DFT results

Q: What does PBEsol give for silica (space group P2<sub>1</sub>/c, No. 14)?
A: The electron effective mass is 0.58 m_e.
Experiment gives SiO2 (amorphous) an electron mass of 0.5 m_e (film, tunnelling effective mass, thermally grown thin oxide, Fowler-Nordheim tunnelling).

Task: estimate the PBEsol result for CaSc<sub>2</sub>FeO<sub>6</sub> (space group R-3, No. 148).
Answer: cell volume per atom 11.6 Å³/atom

Q: What does r2SCAN give for Ga<sub>3</sub>Al<sub>2</sub>AsNP<sub>3</sub> (space group C222<sub>1</sub>, No. 20) (+1.5% (001) biaxial strain)?
A: The largest As–ligand distance in the first coordination shell is 2.474 Å and the strain perpendicular to the (001) plane is -1.420 %.

Q: What does PET-MAD-S 1.6+D3(BJ) (machine-learned potential) give for AgInTeS (space group I212121) (+1% uniaxial strain along [100])?
A: The strain energy per atom is 0.152 meV atom⁻¹ and the axial stress under uniaxial loading (tensile positive) is 0.173 GPa.